Compound  System  Functional  Remark  Result
otherwise H-terminated Si(111)  band of the antisymmetric deformation of GeH3 bonded to Si (4 modes per cell) at the reacting site after the step Ge2H6(g) → GeH3* + GeH3* (at two neighbouring top atoms (bare Si and bare Si)), cell area 1.2 nm²  r²SCAN+rVV10  not checked against measurements; the product may have lower forms  infrared intensity per cell for polarization perpendicular to the surface 0.3 km/mol
α-cristobalite SiO2(101) with 4.9 single silanols per nm²  band of the O-H stretch of OH bonded to Si (one mode per cell) at the reacting site before the step O-SiMe3* + ZrCp(NMe2)3 → O-Zr(C5H5)(NMe2)2* + SiMe3(NMe2) (earlier: SiMe3(NMe2) binds at O-H and loses NMe2 as HNMe2), 1.6 nm² cell  rev-vdW-DF2  not checked against measurements  infrared intensity per cell for polarization perpendicular to the surface 27 km/mol
bare (-111) surface of monoclinic HfO2  band of the rock of CH3 bonded to N (the 2nd highest in wavenumber of 3 such; one mode per cell) at the reacting site after the step SiMe2(NMe2)2 → SiMe2(NMe2)* + NMe2*, cell area 1.3 nm²  rev-vdW-DF2  not checked against measurements; the product may have lower forms  infrared intensity per cell for polarization perpendicular to the surface 0.7 km/mol
β-Si3N4(0001) with surface densities of 6.0 nm⁻² for NH2 and 6.0 nm⁻² for NH  band of the Si-N stretch of NH2 bonded to Si (mixed with the motion of the slab's own bonds; 5 modes per cell) at the reacting site before the step N-H* + Hf(NEtMe)4 → N-Hf(NEtMe)3* + HNEtMe, cell area 1.5 nm²  DFT-PBEsol  not checked against measurements; rough, from few k-points  integrated IR absorption intensity per cell, summed over both in-plane polarisations 430 km/mol